{"compound": "c-In2O3", "system": "Be at the In position, charge 0, spin 1/2, on the In site with 6 O at a mean 2.19 Å, about C1 symmetry, nucleus: In with 6 O at 2.09 to 2.21 Å, 2.18 Å from the atom with the most spin", "method": "PBEsol on HSE06 geometries", "remark": "a lower, rearranged state exists; the isotropic part lacks core polarization", "A_iso(¹¹⁵In) [MHz]": -119, "axial component of the ¹¹⁵In hyperfine tensor, (A∥ − a_iso)/2 [MHz]": -2.55}